DFT results

We ran r2SCAN on Ag₂Au₃In (space group No. 65) and found that its 44 component of the elastic stiffness tensor in Voigt notation is 32.6 GPa, its 55 component of the elastic stiffness tensor in Voigt notation is 37.1 GPa and its 66 component of the elastic stiffness tensor in Voigt notation is 8.7 GPa.